[r²SCAN+D3(BJ)-ATM] Ti₂ZrHfO₈ (P-4m2) (remark: doubtful: it includes the strain energy of another functional's geometry): energy of mixing ΔE_mix (reference states: HfZr₃O₈ and HfTi₃O₈, both in space group P-4m2) = 30.90 meV atom⁻¹